Computed values

A metal with a share of the trapped electrons at an O vacancy holding one H (charge -1; with two electrons trapped on metals) in amorphous In-Ga-Zn-O (In:Ga:Zn = 2:1:1) was studied in r2SCAN ΔSCF (remark: not checked against measurements; a learned potential made the glass; most sites may ionize in a larger cell; some sites aren't minima in HSE06; some sites include a lasting rearrangement of the glass; most sites are probably less stable than at charge +1), where its scatter (1σ) of the core-level In 3d binding-energy shift (over 17 sites where that is In) equals 0.20 eV.

Within LAK ΔSCF on r2SCAN geometries, the metal atom (of those within 4 Å) whose 1s level changes most at interstitial H (charge +1) in underdense amorphous InGaZnO4 of density 5.24 g/cm³ (remark: not checked against measurements; a learned potential made the glass; some sites include a lasting rearrangement of the glass) is found to have a scatter (1σ) of the core-level In 3d binding-energy shift (over 6 sites where that is In) of 0.27 eV and a scatter (1σ) of the core-level Zn 2p binding-energy shift (over 14 sites where that is Zn) of 0.28 eV.

The metal atom (of those within 4 Å) whose 1s level changes most at interstitial H (charge +1) in amorphous InZnO_x (In/Zn = 1/1) was studied in HSE06 ΔSCF on r2SCAN geometries (remark: not checked against measurements; a learned potential made the glass; most sites include a lasting rearrangement of the glass), where its scatter (1σ) of the core-level In 3d binding-energy shift (over 8 sites where that is In) equals 0.13 eV.

The metal atom (of those within 4 Å) whose 1s level changes most at an O vacancy (charge +2) in amorphous In-Ga-Zn-O (In:Ga:Zn = 4:2:3) was studied in r2SCAN ΔSCF (remark: not checked against measurements; a learned potential made the glass; some sites include a lasting rearrangement of the glass), where its scatter (1σ) of the core-level In 3d binding-energy shift (over 8 sites where that is In) equals 0.12 eV.

Within r2SCAN ΔSCF, the metal atom (of those within 4 Å) whose 1s level changes most at an O vacancy (charge +2) in amorphous In-Ga-Zn-O (In:Ga:Zn = 1:1:2) (remark: not checked against measurements; a learned potential made the glass; most sites include a lasting rearrangement of the glass) is found to have a scatter (1σ) of the core-level In 3d binding-energy shift (over 6 sites where that is In) of 0.39 eV.

Within LAK ΔSCF on r2SCAN geometries, the metal atom (of those within 4 Å) whose 1s level changes most at interstitial H (charge +1) in amorphous In-Zn oxide (In:Zn = 2:1) (remark: not checked against measurements; a learned potential made the glass; some sites include a lasting rearrangement of the glass) is found to have a scatter (1σ) of the core-level In 3d binding-energy shift (over 4 sites where that is In) of 0.16 eV and a scatter (1σ) of the core-level Zn 2p binding-energy shift (over 4 sites where that is Zn) of 0.23 eV.

The nearest metal to an H on metal at interstitial H (charge -1) in amorphous InGaO_x (In/Ga = 2/1) was studied in HSE06 ΔSCF on r2SCAN geometries (remark: not checked against measurements; a learned potential made the glass; some sites include a lasting rearrangement of the glass; most sites probably have a lower form), where its scatter (1σ) of the core-level In 3d binding-energy shift (over 6 sites where that is In) equals 0.42 eV.

Within HSE06 ΔSCF on r2SCAN geometries, the nearest metal to an H on metal at interstitial H (charge -1) in amorphous In-Ga-Zn oxide (In:Ga:Zn = 2:1:2) (remark: not checked against measurements; a learned potential made the glass; some sites aren't minima in HSE06; some sites include a lasting rearrangement of the glass; most sites probably have a lower form) is found to have a scatter (1σ) of the core-level In 3d binding-energy shift (over 4 sites where that is In) of 0.27 eV.

A metal with a share of the trapped electrons at interstitial H (charge -1; with two electrons trapped on metals) in amorphous In-Ga-Zn oxide (In:Ga:Zn = 1:3:2) was studied in r2SCAN ΔSCF (remark: not checked against measurements; a learned potential made the glass; some sites may ionize in a larger cell; some sites include a lasting rearrangement of the glass; most sites are probably less stable than at charge +1), where its scatter (1σ) of the core-level In 3d binding-energy shift (over 14 sites where that is In) equals 0.24 eV.

Within r2SCAN ΔSCF, the metal atom (of those within 4 Å) whose 1s level changes most at an O vacancy (charge +2) in amorphous In-Ga-Zn-O (In:Ga:Zn = 1:1:4) (remark: not checked against measurements; a learned potential made the glass; some sites include a lasting rearrangement of the glass) is found to have a scatter (1σ) of the core-level In 3d binding-energy shift (over 4 sites where that is In) of 0.10 eV and a scatter (1σ) of the core-level Zn 2p binding-energy shift (over 11 sites where that is Zn) of 0.34 eV.

The metal atom (of those within 4 Å) whose 1s level changes most at interstitial H (charge +1) in amorphous In-Ga-Zn-O (In:Ga:Zn = 5:1:3) was studied in r2SCAN ΔSCF (remark: not checked against measurements; a learned potential made the glass; some sites include a lasting rearrangement of the glass), where its scatter (1σ) of the core-level In 3d binding-energy shift (over 8 sites where that is In) equals 0.26 eV.

The nearest metal to an H on metal at an O vacancy holding one H (charge +1) in amorphous-phase In2O3 was studied in r2SCAN ΔSCF (remark: not checked against measurements; a learned potential made the glass; some sites include a lasting rearrangement of the glass), where its scatter (1σ) of the core-level In 3d binding-energy shift (over 12 sites where that is In) equals 0.23 eV.

Within HSE06 ΔSCF on r2SCAN geometries, the nearest metal to an H on metal at interstitial H (charge -1) in amorphous In-Ga-Zn-O (In:Ga:Zn = 3:2:1) (remark: not checked against measurements; a learned potential made the glass; some sites aren't minima in HSE06; most sites probably have a lower form) is found to have a scatter (1σ) of the core-level In 3d binding-energy shift (over 4 sites where that is In) of 0.25 eV.

A metal with a share of the trapped electrons at an O vacancy holding one H (charge -1; with two electrons trapped on metals) in amorphous In-Ga oxide (In:Ga = 3:1) was studied in HSE06 ΔSCF on r2SCAN geometries (remark: not checked against measurements; a learned potential made the glass; most sites may ionize in a larger cell; some sites include a lasting rearrangement of the glass; most sites are probably less stable than at charge +1), where its scatter (1σ) of the core-level In 3d binding-energy shift (over 11 sites where that is In) equals 0.33 eV.

A metal with a share of the trapped electrons at an O vacancy holding one H (charge -1; with two electrons trapped on metals) in amorphous In-Ga-Zn-O (In:Ga:Zn = 2:3:1) was studied in HSE06 ΔSCF on r2SCAN geometries (remark: not checked against measurements; a learned potential made the glass; most sites may ionize in a larger cell; some sites include a lasting rearrangement of the glass; most sites are probably less stable than at charge +1), where its scatter (1σ) of the core-level In 3d binding-energy shift (over 5 sites where that is In) equals 0.39 eV.